First-principles data

Task: estimate the optB88-vdW result for ScSnSbTe4 (R3m) (remark: doubtful: it includes the strain energy of another functional's geometry).
Answer: formation energy -0.6 eV/atom

Task: estimate the r²SCAN result for GaInS₂Te₂Zn (P1, No. 1).
Answer: formation energy -0.7 eV/atom

Task: estimate the WC result for F₆HfMn (R3̄, No. 148) (remark: doubtful).
Answer: mh* (harmonic average over directions) 1.814 m₀

Q: What does SG4 give for GaB4As3PSb (P1)?
A: The volume is 15 Å³/atom.

Task: estimate the HSE result for GaLi₂LuS₄ (I4̄, No. 82).
Answer: density 3.588 g/cm³, mean nearest-neighbour distance 2.368 angstrom, unit-cell edge length a 5.679 angstrom, unit-cell edge length c 11.10 angstrom and average distance from the Li site to its 4 nearest neighbors 2.467 angstrom

Q: What does MS0 give for As₃Ca₄Cs (P4/mmm, No. 123)?
A: The formation energy is -1.0 eV/atom.

Q: What does r²SCAN give for N₅Ta₂VZr₂ (P6̄m2, No. 187)?
A: The formation energy is -1.3 eV/atom.

Q: What does r²SCAN give for Pb2CaMoO6 (C2/m)?
A: The mh* (harmonic average over directions) is 0.753 m₀.

Q: What does HISS give for NiRhTa (P6₃/mmc, No. 194)?
A: The minimum optical phonon frequency ω_min at the Γ point (imaginary modes negative) is 93.39 cm-1.

Q: What does HSE give for Al₅NbNi₄ (P4/mmm, No. 123)?
A: The volume is 13 Å³/atom.

Task: estimate the r²SCAN result for HgCd2Sn2Te5 (Imm2).
Answer: minimum optical phonon frequency ω_min at the Γ point (imaginary modes negative) 27.59 cm-1

Q: What does TASK give for BCTi (P6₃/mmc, No. 194) (on the lattice of ScBC)?
A: The calculated electronic band gap is 0.0 eV.

Task: estimate the GGA-PBEsol result for Al₂In₃NP₄ (R3m, No. 160).
Answer: volume 21 Å³/atom

Task: estimate the DFT-LDA result for As₄Ca₃Cd₂Cu₂ (P3̄m1, No. 164).
Answer: volume 20 Å³/atom

Q: What does r²SCAN give for CoSiV (P6̄2m, No. 189)?
A: The formation energy is -0.5 eV/atom.

Task: estimate the DFT-LDA result for CdMg₂Sc₆Zn₃ (Cmmm, No. 65) (remark: doubtful: it includes the strain energy of another functional's geometry).
Answer: formation energy -0.3 eV/atom

Task: estimate the TM result for Al₂MoPt (P4/mmm, No. 123).
Answer: volume 14 Å³/atom

Q: What does r²SCAN give for S₃TaTeW (P3m1, No. 156) (+1% uniaxial strain along [1-100])?
A: The DOS near EF (about ±0.2 eV) is 0.426 states/eV per atom.

Q: What does TM give for Rh₃RuSn₈ (P422, No. 89)?
A: The DOS near EF (about ±0.4 eV) is 0.397 states/eV per atom.

Task: estimate the r²SCAN result for Gd₂GeNi₂Si₅ (Amm2, No. 38).
Answer: formation energy -0.6 eV/atom

Q: What does r²SCAN give for TaRhNiAu (I-4m2)?
A: The minimum optical phonon frequency ω_min at the Γ point (imaginary modes negative) is 95.39 cm-1.

Task: estimate the HSE result for 3C-CSi.
Answer: calculated electronic band gap 2.3 eV
As measured, it has a band gap of 2.39 eV (3C).

Q: What does GGA-PBEsol give for AsBi₂Mg₂P (C2, No. 5) (remark: doubtful: the gap is so narrow that the bands may be inverted)?
A: The conduction-band effective mass is 0.09 m₀.

Q: What does r²SCAN give for Ag₂Ga₂Mg₂S₅Se (P1, No. 1)?
A: The mh* (harmonic average over directions) is 1.127 m₀, the highest Gamma-point phonon wavenumber of the calculated cell is 392.7 cm-1 and the mixing energy relative to MgAgGaSe₃ and MgAgGaS₃ in the Cm structure is -4.605 meV atom⁻¹.